First-principles data

DFT-HSE06 gives MgLi2SiS4 [I-42m] a mass per unit volume of 2.028 g/cc, an average nearest-neighbor distance of 2.243 Å, a unit-cell parameter a of 5.383 Å, a unit-cell parameter c of 10.99 Å and an avg. NN distance at the S site (4 neighbors) of 2.354 Å. DFT-r2SCAN gives RuPt4Ni3Si4 [Pm] a mass per unit volume of 12.56 g/cc, an average nearest-neighbor distance of 2.334 Å, a unit-cell parameter a of 5.837 Å, a b-axis lattice constant of 3.725 Å, a unit-cell parameter c of 7.118 Å and a cell angle beta (conventional cell) of 91.52 deg. DFT-HSE06 predicts that Rb2BaIrO4 [P-4m2] has a mass per unit volume of 6.150 g/cc, an average nearest-neighbor distance of 2.263 Å, a unit-cell parameter a of 6.493 Å, a unit-cell parameter c of 7.231 Å and an average distance from the Rb site to its first coordination shell of 2.861 Å. DFT-PBEsol gives Al1 Cu3 Mn2 [P4mm, #99] a mass per unit volume of 7.345 g/cc, an average nearest-neighbor distance of 2.525 Å, a unit-cell parameter a of 2.742 Å, a unit-cell parameter c of 9.844 Å and an avg. NN distance at the Cu site (10 neighbors) of 2.571 Å. DFT-r2SCAN gives As1 In4 N1 P2 [P3m1, #156] a mass per unit volume of 5.343 g/cc, an average nearest-neighbor distance of 2.425 Å, a unit-cell parameter a of 4.053 Å, a unit-cell parameter c of 26.66 Å and an average distance from the In site to its first coordination shell of 2.487 Å. DFT-HSE06 gives Br5 K2 S1 Ta1 [I4mm, #107] a mass per unit volume of 3.920 g/cc, an average nearest-neighbor distance of 2.747 Å, a unit-cell parameter a of 7.354 Å, a unit-cell parameter c of 10.82 Å and an avg. NN distance at the K site (12 neighbors) of 3.730 Å. DFT-r2SCAN gives melilite-type Ba<sub>2</sub>CdGe<sub>2</sub>O<sub>7</sub> a mass per unit volume of 5.133 g/cc, an average nearest-neighbor distance of 1.951 Å, a unit-cell parameter a of 8.674 Å, a unit-cell parameter c of 5.540 Å and an avg. NN distance at the Cd site (4 neighbors) of 2.173 Å. r2SCAN+D3(BJ) gives Br1 N1 Ti1 [R-3m, #166] a mass per unit volume of 4.886 g/cc, an average nearest-neighbor distance of 2.253 Å, a unit-cell parameter a of 3.431 Å, a unit-cell parameter c of 28.35 Å and an avg. NN distance at the Ti site (4 neighbors) of 2.014 Å.